First-principles data

formula & symmetry & method & result \\
\hline
Er(NO3)3 & P21/c & r2SCAN+rVV10 & nearest neighbours (N–O) 1.22 Å; nearest neighbours (Er–O) 2.29 Å \\
Pt2InTe3 & P-3m1 & r2SCAN+rVV10 & nearest neighbours (Pt–Te) 2.65 Å; nearest neighbours (Pt–In) 2.81 Å \\
Ca2PtInO6 & P21/c & r²SCAN & nearest neighbours (Pt–O) 1.99 Å; nearest neighbours (In–O) 2.14 Å; nearest neighbours (Ca–O) 2.31 Å \\
CaCu2Al5 & Immm & r²SCAN & nearest neighbours (Cu–Al) 2.38 Å; nearest neighbours (Ca–Cu) 3.12 Å \\
Ni2RhPd & P4/mmm & r²SCAN & nearest neighbours (Ni–Rh) 2.57 Å; nearest neighbours (Ni–Pd) 2.63 Å \\
ScMg4Pt15 & P4/mmm & r²SCAN & nearest neighbours (Mg–Pt) 2.77 Å; nearest neighbours (Pt–Pt) 2.78 Å; nearest neighbours (Sc–Pt) 2.79 Å \\
C7H8CuN4S2 & P-1 & r2SCAN+rVV10 & nearest neighbours (N–H) 1.01 Å; nearest neighbours (C–H) 1.08 Å; nearest neighbours (C–N) 1.30 Å; nearest neighbours (H–S) 1.35 Å; nearest neighbours (C–S) 1.75 Å; nearest neighbours (Cu–N) 1.98 Å \\
RbLaTiS4 & P21/m & r2SCAN+rVV10 & nearest neighbours (Ti–S) 2.23 Å; nearest neighbours (La–S) 2.91 Å; nearest neighbours (Rb–S) 3.32 Å \\